{"formula": "TiMoSi₂", "sg": "P6̄m2", "xc": "DFT (PBE)", "formation energy per atom [eV per atom]": -0.37}
{"formula": "MgScAu₆", "sg": "P6̄m2", "case": "1:1 superlattice", "xc": "rev-vdW-DF2", "remark": "doubtful: it includes the strain energy of another functional's geometry", "formation energy per atom [eV per atom]": -0.51}
{"formula": "Ag₂GaAlSe₄", "sg": "I4̄", "xc": "DFT (PBEsol)", "formation energy per atom [eV per atom]": -0.49}
{"formula": "YAlGe", "sg": "Cmcm", "xc": "PW91", "remark": "doubtful: it includes the strain energy of another functional's geometry", "formation energy per atom [eV per atom]": -0.68}
{"formula": "Li2TaNbN2Cl2", "sg": "P3m1", "case": "2 + 2 superlattice", "xc": "PET-MAD-S 1.6 (machine-learned potential)", "formation energy per atom [eV per atom]": -1.03}
{"formula": "Sn₂Ge₂SeSTe₂", "sg": "Pm", "case": "1:1 superlattice", "xc": "rev-vdW-DF2", "formation energy per atom [eV per atom]": -0.24}
{"formula": "TiTaMo₂", "sg": "C2/m", "xc": "MACE-MPA-0 (machine-learned potential)", "formation energy per atom [eV per atom]": -0.09}
{"formula": "InGaTe₂", "case": "freestanding sheet", "xc": "PBE+D3(BJ)", "formation energy per atom [eV per atom]": -0.20}
{"formula": "Mg2LiAu", "sg": "P-3m1", "case": "3 + 3 superlattice", "xc": "DFT (PBEsol)", "formation energy per atom [eV per atom]": -0.38}
{"formula": "ZrTiSi₂N₄O₂", "sg": "P1", "case": "1:1 superlattice", "xc": "WC", "formation energy per atom [eV per atom]": -1.91}
{"formula": "strontium digallide", "sg": "I4₁/amd", "xc": "PET-OMat-S (machine-learned potential)", "formation energy per atom [eV per atom]": -0.46}
{"formula": "CsAgO", "sg": "Cmcm", "xc": "AM05", "remark": "doubtful: it includes the strain energy of another functional's geometry", "formation energy per atom [eV per atom]": -0.72}
{"formula": "Mo₂SSeTe₂", "sg": "P3m1", "xc": "DFT-LDA", "remark": "doubtful: it includes the strain energy of another functional's geometry", "formation energy per atom [eV per atom]": -0.56}
{"formula": "alpha-moly disilicide", "sg": "I4/mmm", "xc": "PET-OMAD-S (machine-learned potential)", "formation energy per atom [eV per atom]": -0.60, "experimental value": "formation enthalpy -131.4 kJ/mol (298 K)"}
{"formula": "Hf₂WMoSi₄", "sg": "Pmm2", "xc": "DFT (PBEsol)", "formation energy per atom [eV per atom]": -0.35}
{"formula": "HfTiCN", "sg": "P6̄m2", "case": "4:4 superlattice", "xc": "MACE-MPA-0 (machine-learned potential)", "formation energy per atom [eV per atom]": -1.23}
{"formula": "chalcopyrite copper thiogallate", "xc": "PET-OMAD-S (machine-learned potential)", "formation energy per atom [eV per atom]": -0.62}
{"formula": "In₂GaAs₃", "sg": "I4̄m2", "xc": "SCAN", "remark": "doubtful: it includes the strain energy of another functional's geometry", "formation energy per atom [eV per atom]": -0.33}
{"formula": "HfZrTi₂Nb₂N₆", "sg": "P3m1", "case": "1:1 superlattice", "xc": "AM05", "formation energy per atom [eV per atom]": -1.79}
{"formula": "SnPbZrRuO6", "sg": "R3m", "case": "1 + 1 superlattice", "xc": "DFT (PBEsol)", "remark": "doubtful: it includes the strain energy of another functional's geometry", "formation energy per atom [eV per atom]": -1.76}
{"formula": "ZnCdO₂", "sg": "Cm", "xc": "MACE-MPA-0 (machine-learned potential)", "formation energy per atom [eV per atom]": -1.33}
{"formula": "HfZrV4", "sg": "F-43m", "case": "1 + 1 superlattice", "xc": "r2SCAN meta-GGA", "formation energy per atom [eV per atom]": 0.07}
{"formula": "ZrSeTe", "case": "freestanding sheet", "xc": "DFT (PBEsol)", "remark": "doubtful: it includes the strain energy of another functional's geometry", "formation energy per atom [eV per atom]": -1.08}
{"formula": "tungsten(IV) sulfide", "case": "freestanding sheet", "xc": "r2SCAN+rVV10", "remark": "doubtful: it includes the strain energy of another functional's geometry", "formation energy per atom [eV per atom]": -0.91}